{"formula": "CdPb3S2SeTe", "sg": "No. 107", "xc": "PET-MAD-S 1.6 (machine-learned potential)", "remark": "without LO-TO splitting", "ω_max(Γ) [cm⁻¹]": 243}